Within r²SCAN, Ca2Ag3TaO6 (C2/m) (at 600 K) is found to have a phonon frequency at which cumulative κ_lat reaches 50% of the total of 61 1/cm and a phonon frequency at which cumulative κ_lat reaches 90% of the total of 218 1/cm.

PbS (Pnma) (at 300 K) was studied in r²SCAN+rVV10, where its κ_L ∥ a (within one 100 nm grain) equals 0.70 W/(m·K), its intragrain lattice thermal conductivity along b for a grain size of 100 nm equals 2.0 W/(m·K) and its c-axis lattice thermal conductivity of a single 100 nm grain equals 1.9 W/(m·K).

hexagonal SnAuY (P6_3mc) was studied in HSE06+SOC, where its intrinsic carrier density at 300 K equals 2.1e+20 cm^-3, its intrinsic carrier density at 600 K equals 2.4e+20 cm^-3 and its intrinsic carrier density at 900 K equals 2.8e+20 cm^-3.

Within r²SCAN, BaZn3ScGaO7 (P63mc) is found to have a maximum e_31,f of a clamped film of 1.51 C/m2 and a highest figure of merit for piezoelectric energy harvesting of 8.5 GPa.

triclinic AuAgF5 (P-1) was studied in r²SCAN, where its formation enthalpy equals -1.26 eV per atom.

Within r²SCAN+U and HSE06, MgV4O9 (P4/n) is found to have a high-frequency dielectric constant of 3.84, an ε_ion of 6.13, a RI of 1.96, a birefringence Δn of 0.032, a R (below E_g) of 0.105 and an electronic part of the polarisability (α_el) of 18.7 Å³ per formula unit.

Within r²SCAN and r²SCAN+rVV10, MgHgTe2 (P-4m2) (remark: signs depend on the cell's orientation) is found to have a r51 Pockels coefficient of 11.9 pm/V and a r13 Pockels coefficient of 7.10 pm/V.

Within r²SCAN, cubic AlOsNbMg (F-43m) is found to have a one-dimensional rms displacement of Mg atoms at 0 K of 0.052 Å, a one-dimensional rms displacement of Nb atoms at 0 K of 0.032 Å, a one-dimensional rms displacement of Os atoms at 0 K of 0.027 Å and a one-dimensional rms displacement of Al atoms at 0 K of 0.048 Å.